Q: What does r2SCAN+rVV10 give for the LiNb₂S₄ (010) surface in Pnnm?
A: The vacuum work function is 3.6 eV.

Q: What does r²SCAN give for CdMgN₁₈Si₁₆Ti₃₆ in P6̄m2?
A: The magnetic moment per atom is 0.0 Bohr magnetons per atom.

Task: estimate the r2SCAN+U+rVV10 result for alpha-CoO₆V₂.
Answer: bulk modulus K 100 GPa

Task: estimate the PBEsol result for InMgRh in F4̄3m.
Answer: modulus of rigidity 24 GPa and E 67 GPa

Q: What does r2SCAN+U give for CuLa₁₆Ni₇O₃₂ in P1̄ (remark: the magnetic order is undecided)?
A: The magnetic moment per atom is 0.0 Bohr magnetons per atom.

Q: What does a fit to the RPA's screening (on r2SCAN's bands) give for Cs3Li2CuSeS2 in Pmmn?
A: The inverse screening radius is 1.20 Å⁻¹.

Q: What does r2SCAN+rVV10 give for LiLu2CuSe4 in Pm?
A: The ΔH_f is -1.6 eV/atom.

Q: What does r²SCAN give for BiLiO₈W₂ in P2/c?
A: The bulk modulus K is 86 GPa.

Q: What does r²SCAN give for the Hf (211) surface in Im3̄m?
A: The surface energy is 1.5 J/m2.

Task: estimate the r2SCANh result for AsHfRbS in R3m.
Answer: magnetic moment per atom 0.0 Bohr magnetons per atom

Q: What does PBEsol give for Mg₅Si₃ in P6₃/m?
A: The modulus of rigidity is 38 GPa and the E is 96 GPa.

Q: What does r²SCAN give for the point defect Cuᵢ in In₂KN₄V in P3₁21?
A: The excess volume of the cell with one added Cu atom over the pristine cell is 15.0 Å3 and the change in total magnetization of the cell upon insertion of one Cu atom is 0.90 μ_B.